First-principles data

With HSE06, we obtain for a Li dopant on a Cd site (Li_Cd) in rhombohedral CdAl₄Sb₄S (R3m, rhombohedral) an acceptor level (0/-1) above Ev of 0.05 eV and an acceptor level (0/-1) below Ec of 1.29 eV.
Calculations on interstitial O in RbYO2 (R-3m) with HSE06 yield a donor level (+1/0) above Ev of 0.67 eV, a donor level (+1/0) below Ec of 4.49 eV, a transition level (0/-2) above Ev of 3.33 eV and a transition level (0/-2) below Ec of 1.83 eV.
With r2SCAN, we obtain for a pair made of a F dopant on an O site and the O vacancy (F_O–V_O) in alpha-Al₂O₃ (R3̄c, rhombohedral) (remark: F_O–v_O(-2) has rearranged away from the named sites; at or just beyond a band edge in HSE06) a triple acceptor level (-2/-3) above Ev of 7.48 eV.
Calculations on a pair made of a F dopant on an O site and a Ti dopant on a Hf site (F_O–Ti_Hf) in polar orthorhombic HfO₂ (Pca2₁, orthorhombic) with r2SCAN yield a double donor level (+2/+1) above Ev of -0.14 eV, a donor level (+1/0) above Ev of 2.95 eV and an acceptor level (0/-1) above Ev of 4.08 eV.
With HSE06, we obtain for S vacancy in Y3GaS6 (Cmc21) (site 8b at 0.16 0.03 0.29) (remark: further charges may be stable) a double donor level (+2/+1) above Ev of 2.50 eV, a double donor level (+2/+1) below Ec of 0.59 eV, a donor level (+1/0) above Ev of 2.84 eV and a donor level (+1/0) below Ec of 0.25 eV.
With r2SCAN with HSE06 band edges, we obtain for a N dopant on a S site (N_S) in tetragonal AgCuAl₂S₄ (I4̄2m, tetragonal) (remark: further charges may be stable) an acceptor level (0/-1) above Ev of 0.89 eV and an acceptor level (0/-1) below Ec of 1.69 eV.
Calculations on the Al vacancy (V_Al) in T2-MgAl₂C₂ (P3̄m1, trigonal) with r2SCAN with HSE06 band edges yield a triple acceptor level (-2/-3) above Ev of 1.09 eV and a triple acceptor level (-2/-3) below Ec of 1.40 eV.
Calculations on S on O's site in ZrOS (P213) with r2SCAN with HSE06 band edges (remark: further charges may be stable) yield a transition level (+4/+2) above Ev of 0.44 eV, a transition level (+4/+2) below Ec of 3.10 eV, a double donor level (+2/+1) above Ev of 0.79 eV, a double donor level (+2/+1) below Ec of 2.75 eV, a donor level (+1/0) above Ev of 0.85 eV and a donor level (+1/0) below Ec of 2.69 eV.
With r2SCAN+rVV10 with HSE06 band edges, we obtain for the Ga vacancy (V_Ga) in rhombohedral CdGa₄Sb₄Se (R3m, rhombohedral) (site 3a: 0 0 0.4) (remark: further charges may be stable) a triple acceptor level (-2/-3) above Ev of 0.77 eV and a triple acceptor level (-2/-3) below Ec of 0.03 eV.
With r2SCAN with HSE06 band edges, we obtain for the Sb vacancy (V_Sb) in monoclinic Li₃Zn₂SbO₆ (C2/m, monoclinic) a transition level (-4/-5) above Ev of 2.73 eV and a transition level (-4/-5) below Ec of 1.81 eV.
With HSE06, we obtain for H at an interstitial site (Hᵢ) in wurtzite CdTe a transition level (+1/-1) above Ev of 1.26 eV and a transition level (+1/-1) below Ec of 0.36 eV.
With HSE06, we obtain for a pair made of a C dopant on a Si site and the Si vacancy (C_Si–V_Si) in beta-Si₃N₄ (remark: C_Si–v_Si(-4) may not be converged; some electrons of C_Si–v_Si(-6) may be the host's own; C_Si–v_Si(-6) may not be converged; C_Si–v_Si can rearrange into a lower defect) a transition level (-4/-6) above Ev of 5.33 eV and a transition level (-4/-6) below Ec of 0.45 eV.
With HSE06, we obtain for a pair made of an Al dopant on a Ti site and a N dopant on an O site (Al_Ti–N_O) in anatase TiO₂ (I4₁/amd, tetragonal) a transition level (+4/+1) above Ev of 2.26 eV, a transition level (+4/+1) below Ec of 1.38 eV, a transition level (+1/-2) above Ev of 2.40 eV and a transition level (+1/-2) below Ec of 1.25 eV.
With HSE06, we obtain for the F vacancy (V_F) in monoclinic Ge₃F₈ (P2₁/c, monoclinic) (at (0.33, 0.19, 0.04) on a 4e lattice site) a transition level (+1/-1) above Ev of 2.91 eV and a transition level (+1/-1) below Ec of 2.96 eV.
With r2SCAN with HSE06 band edges, we obtain for the N vacancy (V_N) in cubic Ca₂NF (Fd3̄m, cubic) a triple donor level (+3/+2) above Ev of 0.16 eV, a triple donor level (+3/+2) below Ec of 2.84 eV, a double donor level (+2/+1) above Ev of 1.41 eV and a double donor level (+2/+1) below Ec of 1.59 eV.
With r2SCAN with HSE06 band edges, we obtain for a Fe dopant on a Li site (Fe_Li) in monoclinic Li₄SeO₅ (C2/c, monoclinic) (Wyck. 8f, x/a = 0.2, y/b = 0.34, z/c = 0.15) (remark: further charges may be stable) a double donor level (+2/+1) above Ev of 1.78 eV, a double donor level (+2/+1) below Ec of 3.02 eV, a transition level (+1/-1) above Ev of 3.27 eV and a transition level (+1/-1) below Ec of 1.54 eV.